Computed values

| Crystal | Case | Method | Remark | Result |
|---|---|---|---|---|
| hydroxylated monoclinic ZrO2(-111), with 4.5 bridging OH per nm² | C atom (bonded to 3 H and O) of intact adsorbed SiMe3(OMe), coverage 0.75 per nm² | HSE06 ΔSCF on r²SCAN+rVV10 geometries | not checked against measurements; a bond of the surface opens | C 1s XPS binding-energy shift relative to C bonded to 3 H and O in gas-phase trimethylmethoxysilane -0.94 eV |
| h-BN | Si–C complex (Si_B–C_N), at the measured lattice, charge 0, atom: C with 2 B at 1.47 Å and 1 Si at 1.64 Å, part of the defect | HSE06 ΔSCF on r²SCAN geometries | such values missed their lab check | C 1s core-level binding energy shift relative to substitutional C on the N site in charge state -1 1.93 eV |
| bare β-Si3N4(0001) | C atom (in C5HF6O2; bonded to O and 2 C, and to N of the surface; one of 2 alike) of reacted hexafluoroacetylacetone (enol) (split into C5HF6O2 (on N and Si) and H (on N)), coverage 0.67 per nm² | r²SCAN ΔSCF on r²SCAN+rVV10 geometries | not checked against measurements; the surface is metastable, as it has a lower form; other products may be lower | core-level C 1s binding-energy shift (relative to C bonded to O and 2 C in gaseous Hhfac, a mean over 2 such atoms) -0.71 eV; initial-state part of the C 1s shift (relative to C bonded to O and 2 C in gaseous Hhfac, a mean over 2 such atoms) 0.71 eV; final-state (screening) part of the C 1s shift (relative to C bonded to O and 2 C in gaseous Hhfac, a mean over 2 such atoms) -1.42 eV |
| α-cristobalite SiO2(101) with 4.9 Q³ silanols/nm² | C atom (in C6H16NSi; bonded to 2 H, N and C; one of 2 alike) of the adsorbed product of the step O-H* + SiMe3(NEt2) → O-SiMe2(NEt2)* + CH4, adsorbate coverage of 0.61 per nm² | r²SCAN ΔSCF on r²SCAN+rVV10 geometries | not checked against measurements; the product may have lower forms | core-level C 1s binding-energy shift (relative to C bonded to 2 H, N and C in gaseous SiMe3(NEt2)) 0.03 eV |